Compound	Symmetry	Method	Magnetic moment [μB/atom]
Ba8Sb	I4/mmm	DFT (r2SCAN)	0.00
ZrCo4B4	P4_2/n	DFT (r2SCAN)	0.00
Fe2RhAl3	P4/mmm	DFT (r2SCAN)	0.00
CoPd4Pt	C2/m	DFT (r2SCAN)	0.65